Calculated properties

## AgCu2GaS4 [Pmn21]
DFT-HSE06 results
density of states within about 0.4 eV of the Fermi level: 0.520 states/eV per atom